Compound & Symmetry & Case & Theory & Remark & Result \\
\hline
SrCuSn$_2$ & - & (001) slab, slab thickness of about 9 Å & HSE06 & - & DOS near E$_F$ (about ±0.2 eV) 0.368 states/eV per atom \\
Y2ScZr3N6 & C2/m & (010) surface, 14.7 Å film & HSE06 & - & DOS near E$_F$ (about ±0.2 eV) 0.318 states/eV per atom \\
rhombohedral LaRhCuZn & R3m & (11$\bar{2}$0) surface, 8.5 Å thick layer & MS-PBEl & - & DOS near E$_F$ (about ±0.2 eV) 0.586 states/eV per atom \\
L12 Ni$_3$In & - & - & PBEsol & - & DOS near E$_F$ (about ±0.2 eV) 1.035 states/eV per atom; average Fermi velocity 2.305 10⁵ m/s; DOS spin polarization near E$_F$ -46.23 %; maximum spin magnetic moment on a single atom 0.247 μ_B \\
TaNiAl$_2$ & - & (110) slab, ~8 Å thick, indexed on the ordered crystal's axes, outermost Al replaced by Ge & optB88-vdW & doubtful & DOS near E$_F$ (about ±0.2 eV) 0.366 states/eV per atom \\
tetragonal SrPtAuSn$_2$ & P4/nmm & - & r2SCAN & doubtful & DOS near E$_F$ (about ±0.2 eV) 0.356 states/eV per atom \\
Cu8P & I4/mmm & (100) surface, 7.6 Å film & LDA & - & DOS near E$_F$ (about ±0.2 eV) 0.241 states/eV per atom \\
hexagonal SnAs & P6$_3$/mmc & (10$\bar{1}$0) surface, 13.7 Å thick layer & r2SCAN & - & DOS near E$_F$ (about ±0.2 eV) 0.303 states/eV per atom \\
LiNi2Si & Fm-3m & (110) surface, 3.9 Å film & HSE06 & - & DOS near E$_F$ (about ±0.2 eV) 0.244 states/eV per atom \\
tetragonal Sr$_3$Au$_2$Sn & P4/mmm & (110) surface, 8.0 Å thick layer & r2SCAN & doubtful & DOS near E$_F$ (about ±0.2 eV) 0.435 states/eV per atom \\
MgHf2C & R-3m & (11-20) surface, 9.8 Å film & LDA & - & DOS near E$_F$ (about ±0.2 eV) 0.742 states/eV per atom \\
monoclinic Nb$_5$V & C2/m & (010) surface, 20.4 Å thick layer & HSE12s & - & DOS near E$_F$ (about ±0.2 eV) 1.188 states/eV per atom \\
MnFe3 & P63/mmc & (0001) surface, 3.9 Å film & TM & - & DOS near E$_F$ (about ±0.2 eV) 1.139 states/eV per atom; DOS spin polarization near E$_F$ -62.03 %; maximum spin magnetic moment on a single atom 3.882 μ_B \\
cementite-type Cr$_3$C & - & (001) surface, 11.2 Å thick layer & PBEsol & - & DOS near E$_F$ (about ±0.2 eV) 0.847 states/eV per atom \\
ZnIn5Ga4 & C2/m & - & PBEsol & doubtful & DOS near E$_F$ (about ±0.2 eV) 0.389 states/eV per atom \\
rhombohedral BaPt$_3$ & R$\bar{3}$m & (10$\bar{1}$0) surface, 3.9 Å thick layer & HSE06 & - & DOS near E$_F$ (about ±0.2 eV) 0.455 states/eV per atom \\